DFT results

BaCd2 (Imma) | HSE06 | electronic DOS in a window of about ±0.2 eV centered on the Fermi energy 0.613 states/eV per atom
CdBr2 (R-3m), free-standing 2D crystal, 1L | optB86b-vdW | calculated direct band gap 3.227 eV
ScAsS(100) slab (P4/nmm), film thickness 7.3 Å | r²SCAN+D3(BJ)-ATM | γ_surf 0.82 J m⁻²
stannite Cu2ZnGeSe4, Al atom occupying a Cu lattice site, 1-in-10 replacement | LDA (remark: doubtful: it includes the strain energy of another functional's geometry) | energy of substitution -0.10 eV
SrPd2InSi (P4/nmm) | optB88-vdW | electronic DOS in a window of about ±0.2 eV centered on the Fermi energy 0.561 states/eV per atom
Mn2Co3Si (Cmmm) | HSE06 | electronic DOS in a window of about ±0.4 eV centered on the Fermi energy 0.356 states/eV per atom | spin polarization near the Fermi level -16.97 % | maximum site-projected spin moment 3.618 μ_B
MgNi4As2 (P42/mnm), (001) surface, 9.1 Å film | OFR2 (remark: doubtful: it includes the strain energy of another functional's geometry) | γ_surf 1.53 J m⁻²
MoRh3Zn2 (P4/mmm) | PET-OMAD-S (machine-learned potential) (remark: without LO-TO splitting) | highest Γ-point phonon frequency 240 cm^-1
Y2NiSi3 (P6/mmm), neutral Y vacancy defect (next to 12 Si), 24-atom supercell, referenced to the pure elements | PET-OMat-S (machine-learned potential) | formation energy 4.03 eV
CsYMnBr6 (P312), (11-20) surface, 3.5 Å film | LDA+U+SOC | VBM depth below vacuum 6.25 eV
ordered InP0.125As0.375Sb0.5 (Pm), neutral Sb vacancy defect (site 4 of 4), 32-atom simulation cell | r²SCAN+D3(BJ)-ATM (remark: doubtful) | total spin moment per cell 0.398 μ_B | maximum site-projected spin moment 0.046 μ_B
SnCoGe(110) slab (F-43m), film thickness 6.2 Å | r2SCAN | E_vac − E_F 4.64 eV
ordered Hf0.5Zr0.5Cu3 (Pmm2), neutral Zr vacancy defect, 32-atom simulation cell | HSEsol | electronic DOS in a window of about ±0.4 eV centered on the Fermi energy 0.391 states/eV per atom
WSTe (Pmma), free-standing 2D crystal, 2-layer slab | HSE12 | VBM depth below vacuum 5.35 eV
CrRh5(10-10) slab (P-62m), film thickness 4.0 Å | optB88-vdW (remark: doubtful: it includes the strain energy of another functional's geometry) | γ_surf 2.79 J m⁻²
ordered Hf0.5Zr0.5TaTe4 (P-3m1), I atom occupying a Te lattice site (site 1 of 4), 1-in-24 replacement | HISS | electronic DOS in a window of about ±0.4 eV centered on the Fermi energy 0.362 states/eV per atom